Computed values

HgZrF6 [R-3] was studied in TASK, where its calculated E_g equals 5.3 eV.